DFT results

We ran HSE06 on Cd₃BO₃N (R3m, #160) and found that its calculated minimum direct energy gap is 2.70 eV.

We ran r²SCAN on NaSr2AsO4 (Pmn21) and found that its rigidity modulus is 39 GPa and its modulus of elasticity is 98 GPa.